Computed values

| Crystal | Symmetry | System | Theory | Result |
|---|---|---|---|---|
| C6H12S2 | P-1 | at p = 0.5 GPa | GW (G₀W₀@HSE06) | calculated lowest direct band-gap energy E_dir 5.298 eV |
| Cu2CoI4 | Fmm2 | +1.5% biaxial strain in the (001) plane | PBEsol+DMFT | max. long-lived d moment (PM state) 2.904 μ_B; instantaneous d-shell moment (maximum over sites) 2.926 μ_B |